Simulation summary

## monoclinic Ag6Al5 (space group Cm), lead on the aluminum site (next to 4 Ag and 8 Al), sublattice concentration 1/15
HSE06 results
substitution energy: 1.07 eV

## hexagonal C2GeHf4P (space group P-6m2), silicon on the carbon site, sublattice concentration 1/8
PET-OMat-S (machine-learned potential) results
substitution energy: 2.52 eV

## Mn2TiSe4 (space group P1), Sb substituting for Se (next to 3 Mn and 1 Ti), 1 in 20
r2SCAN+rVV10 results
remark: doubtful: it includes the strain energy of another functional's geometry
substitution energy: 1.83 eV

## cubic CuGaHfPd (space group F-43m), zirconium on the hafnium site, sublattice concentration 1/8
PBEsol results
substitution energy: -0.14 eV

## tetragonal GaNi6Ta (space group P4/mmm), tungsten on the tantalum site, sublattice concentration 1/4
PET-OMat-S (machine-learned potential) results
substitution energy: 1.25 eV

## YPdAs (space group P31m), Al substituting for As (next to 3 Pd and 6 Y), 1 in 9
r²SCAN results
remark: doubtful
substitution energy: 2.31 eV

## hexagonal Hf5Si3 (space group P6_3/mcm), iron on the silicon site, sublattice concentration 1/12
r2SCAN+rVV10 results
remark: doubtful: it includes the strain energy of another functional's geometry
substitution energy: 2.51 eV

## wolframite-type scandium tantalate, aluminum on the tantalum site, sublattice concentration 1/4
WC results
remark: doubtful: it includes the strain energy of another functional's geometry
substitution energy: 5.61 eV

## tetragonal AgBHg2Se4 (space group I-4), gold on the silver site, sublattice concentration 1/4
BEEF-vdW results
remark: doubtful: it includes the strain energy of another functional's geometry
substitution energy: 0.49 eV

## tetragonal Ni3RuSi4Y2 (space group P-4m2), silver on the nickel site (4-fold site), sublattice concentration 1/12
BEEF-vdW results
remark: doubtful: it includes the strain energy of another functional's geometry
substitution energy: 1.59 eV

## tetragonal CIrPdY2 (space group P4/mmm), lutetium on the yttrium site, sublattice concentration 1/12
MACE-MPA-0 (machine-learned potential) results
substitution energy: -0.12 eV

## chalcostibite copper antimony disulfide, tungsten on the copper site, sublattice concentration 1/8
r2SCAN+rVV10 results
remark: doubtful: it includes the strain energy of another functional's geometry
substitution energy: 2.49 eV

## tetragonal Pb3Se2SnTe2 (space group P4mm), lithium on the tin site, sublattice concentration 1/4
rVV10 results
substitution energy: -0.64 eV

## cubic C2N4Si (space group Pn-3m), gold on the silicon site, sublattice concentration 1/8
r²SCAN results
substitution energy: 10.59 eV

## tetragonal CuGeTi (space group I4/mmm), aluminum on the germanium site, sublattice concentration 1/18
r2SCAN+D3(BJ) results
substitution energy: 0.93 eV

## alpha-triphosphorus pentanitride (space group C2/c), arsenic on the nitrogen site (site 2 of 3), sublattice concentration 1/20
HSE06 results
substitution energy: 3.96 eV

## monoclinic As3In4N (space group P2_1), aluminum on the indium site (site 2 of 4), sublattice concentration 1/16
optB88-vdW results
remark: doubtful: it includes the strain energy of another functional's geometry
substitution energy: -1.06 eV

## tetragonal AlCrCu (space group P4/nmm), gallium on the aluminum site, sublattice concentration 1/8
optB86b-vdW results
remark: doubtful: it includes the strain energy of another functional's geometry
substitution energy: 0.32 eV

## tetragonal GeLa2Ni4P3 (space group P-4m2), antimony on the germanium site, sublattice concentration 1/4
LDA results
remark: doubtful: it includes the strain energy of another functional's geometry
substitution energy: 0.95 eV

## trigonal As2FeZr6 (space group P31m), silicon on the arsenic site, sublattice concentration 1/6
r2SCAN+rVV10 results
substitution energy: 1.02 eV

## cubic AlCu2Ti (space group Fm-3m), mercury on the aluminum site, sublattice concentration 1/8
PBEsol results
substitution energy: 0.82 eV

## Sn5S4Se6 (space group P3m1), Sb substituting for Sn (site 4 of 5), 1 in 15
mBEEF results
remark: doubtful: it includes the strain energy of another functional's geometry
substitution energy: 0.91 eV

## orthorhombic ordered SrAg2Sb0.5As1.5 (space group C222), phosphorus on the arsenic site (8-fold site), sublattice concentration 1/9
r²SCAN results
substitution energy: 0.38 eV

## cubic BaHgSnSr (space group F-43m), silicon on the tin site, sublattice concentration 1/8
MACE-MPA-0 (machine-learned potential) results
substitution energy: 0.95 eV